Crystal & System & Theory & Remark & Lower limit of log10 of the uptake rate on Ru(0001) over that on hydroxylated Si3N4 (350 °C) & Upper limit of log10 of the uptake rate on Ru(0001) over that on hydroxylated Si3N4 (350 °C) \\
\hline
bare Ru(0001) compared with β-Si$_3$N$_4$(0001) terminated by 6.0 OH and 6.0 NH groups per nm² & initial uptake of tricarbonyl(trimethylenemethane)ruthenium after the inhibitor 3-hexyne (100 Pa; a full layer wherever it stays), p$_{precursor}$ = 10 Pa & transition-state theory on r2SCAN+rVV10 (no better than guessing on published processes) & this method missed its lab check on sticking probabilities; first steps on ideal surfaces, not a film's selectivity; the limits are for a further step that takes 1 s or no time; the slab has a lower form; this approach missed its lab check on selectivity; uptake on Ru(0001) is rough; uptake on hydroxylated Si3N4 may be too low & -5.1 & -2.7 \\